clean C54-TiSi<sub>2</sub>(001) relative to a-SiO<sub>2</sub> with a surface coverage of 4.1 OH nm⁻², initial uptake of MoCl5 after the inhibitor butylphosphonic acid (100 Pa; a layer with a one-molecule gap in each cell wherever it stays), precursor at 10 Pa | transition-state theory on rev-vdW-DF2//r2SCAN+rVV10 (no better than guessing on published processes) (remark: this method missed its lab check on sticking probabilities; first steps on ideal surfaces, not a film's selectivity; one patch of a glass that a learned potential made; the slab has a lower form; this approach missed its lab check on selectivity) | log10 of the uptake rate on TiSi2(001) over that on SiO2 (250 °C) 0.9